We ran optB88-vdW//rev-vdW-DF2 on the elementary step COOH* + * → CO2* + H* on Al3Ti(110) with Al termination (remark: not checked against measurements) and found that its reaction energy relative to isolated adsorbed species, without coadsorbate interactions is -0.43 eV. We ran ωB97M-V/SMD//B3LYP-D4 on the scission by HF(aq) with HCl(aq) of the Si–N bond in the SiF3-N(SiH3)2 cluster model of SiN_x (associative mechanism, 3 additional explicit waters, preformed etchant complex at 1 mol/L) (remark: this method missed its lab check; ωB97M-V's Si-N barriers are far below those from measured etch rates) and found that its ΔG‡ at 25 °C (maximum rise in G from the reactants or any prior minimum) is 40.2 kJ mol⁻¹ and its per-bond log10 TST rate (rate in s⁻¹) for 1 M preassociated etchant at T = 25 °C is 5.8. When the reaction Mo(C6H6)2* → Mo(cyclo[CCHCHCHCHCH])(C6H6)* + H* on Mo(110) precovered with 11.4 H per nm² (periodic surface cell of 1.75 square nanometres) is calculated with harmonic transition-state theory on optB88-vdW//rev-vdW-DF2 (remark: the same calculation in rev-vdW-DF2 missed its lab check on clean surfaces' barriers; the barrier may be too high, as the path starts above the reactants' lowest state; any barrier to entering the layer is left out; may be too fast, as any rise to the separated fragments isn't counted), the log10(sr) at 300 °C, with sr the reactive sticking coefficient without blocking by the layer is 0.0. We ran transition-state theory on ωB97M-V//r2SCAN+rVV10 on the reaction C4H9S* → C4H8 + SH* at a full inhibitor layer of butanethiol (bound by BuSH → C4H9S* + H*; 0.7 per nm²) on a-SiO2 in the dried state (surface concentration of free OH: 1.4/nm²) with Si sites that are strained and exposed (1.45 nm² periodic slab model) (remark: r2SCAN+rVV10 missed its lab check on layers' densities and losses; one patch of a glass that a learned potential made; the slab has a lower form) and found that its forward Arrhenius activation energy at 250 °C is 2.48 eV, its lg(k_forward/s⁻¹) at 250 °C is -9.5, its base-10 logarithm of the reverse rate coefficient in s⁻¹ at 250 °C is -4.1 and its lg(k_des/s⁻¹) for gaseous product desorption, T = 250 °C is 12.9. When gaseous GaCl3(SMe2) (name: trichloro(dimethyl sulfide)gallium) is calculated with ωB97X-D3(BJ), the ZPE correction is 2.249 eV. When an O atom (bonded to 2 In and 1 Zn; to 3 In and 1 Zn without the defect; 1.61 Å from the defect) at an O vacancy holding two H (charge +2; as one H on metal and a hydroxyl; the missing O was bonded to 2 In, 1 Ga and 1 Zn; nearest metals In at 1.6 Å, Ga at 2.4 Å, In at 2.5 Å, Zn at 2.8 Å and In at 3.7 Å) in amorphous mixed oxide of indium, gallium and zinc in the atomic proportions 4:1:1 is calculated with LAK on r2SCAN geometries (remark: such values missed their lab check; a learned potential made the glass), the ¹⁷O C_Q is -2.02 MHz. We ran r2SCAN-D4/SMD//B3LYP-D4 on the aqueous cleavage of the Si-O bond of SiF3-OSO2OH (a cluster model of SiO2 in sulfuric acid) by water (helped by H3PO4) (explicit solvation by 3 further H2O, 1 mol dm⁻³ etchant, by an associative mechanism) (remark: this method missed its lab check; in ωB97M-V/SMD it lies below a neighboring minimum, so is no barrier from that side) and found that its ΔG(TS3, H transfer) vs. separated reactants at 25 °C is -60.9 kJ mol⁻¹. We ran RPBE on rescaled r2SCAN geometries on a free-standing (110) nanofilm (thickness 1.05 nm) of Al1 Rh1 in Pm-3m (thickness: 5 atomic layers, top-side adsorbate: ordered H at 8 atoms/nm², temperature: 300 K, transport direction: [001]) (remark: not checked against measurements) and found that its Sharvin conductance per unit width with EF shifted by -0.2 eV is 8.49 G₀/nm, its Sharvin conductance per unit width with EF shifted by -0.1 eV is 8.00 G₀/nm, its Sharvin conductance per unit width with EF shifted by +0.1 eV is 7.13 G₀/nm and its Sharvin conductance per unit width with EF shifted by +0.2 eV is 7.22 G₀/nm.